Computed values

[DFT-r2SCAN] Ru solute atom at the [001] symmetric tilt Σ5 (210) grain boundary in face-centred cubic Rh, area per solute atom of 0.81 nm² (remark: not checked against measurements; the host has moments that may be an artifact): solute segregation energy at the fracture surface, lowest-energy site of both surfaces, relative to a substitutional site in bulk Rh (negative means attraction to the surface) = -0.04 eV